We ran r2SCAN meta-GGA on the 151Eu Mössbauer spectrum of PtEuSr2O6 (space group P21/c, #14) and found that its Eu IS vs. EuF3 is 3.0 mm/s. We ran r2SCAN meta-GGA on the 151Eu Mössbauer spectrum of Ga8Co2Eu (space group Pbam, #55) and found that its Eu IS vs. EuF3 is -9.2 mm/s, its nuclear quadrupole coupling constant of europium is -9.48 mm/s, its electric field gradient Vzz at Eu is -7.54 ×10²¹ V/m² and its quadrupole asymmetry parameter for europium is 0.49. When the 151Eu Mössbauer spectrum of Sn4Rh2EuCa (space group Amm2, #38) is calculated with r2SCAN meta-GGA, the Eu IS vs. EuF3 is -8.7 mm/s, the nuclear quadrupole coupling constant of europium is -13.75 mm/s, the electric field gradient Vzz at Eu is -10.9 ×10²¹ V/m² and the quadrupole asymmetry parameter for europium is 0.88. We ran r2SCAN meta-GGA on the 151Eu Mössbauer spectrum of orthorhombic europium manganite and found that its Eu IS vs. EuF3 is -4.3 mm/s. When the 151Eu Mössbauer spectrum of Eu2MnB2O6 (space group C2/m, #12) is calculated with r2SCAN meta-GGA, the Eu IS vs. EuF3 is -13.4 mm/s, the nuclear quadrupole coupling constant of europium is 11.36 mm/s, the electric field gradient Vzz at Eu is 9.04 ×10²¹ V/m² and the quadrupole asymmetry parameter for europium is 0.13. We ran r2SCAN+rVV10 on the 151Eu Mössbauer spectrum of EuSr2I6 (space group C2/m, #12) and found that its Eu IS vs. EuF3 is -13.5 mm/s, its nuclear quadrupole coupling constant of europium is 2.78 mm/s, its electric field gradient Vzz at Eu is 2.21 ×10²¹ V/m² and its quadrupole asymmetry parameter for europium is 0.08. When the 151Eu Mössbauer spectrum of NH4EuS2O8 (space group P21/c, #14) is calculated with r2SCAN+rVV10, the Eu IS vs. EuF3 is -0.1 mm/s. We ran r2SCAN meta-GGA on the 151Eu Mössbauer spectrum of Eu2Mo3O12 (space group C2/c) and found that its Eu IS vs. EuF3 is 1.3 mm/s.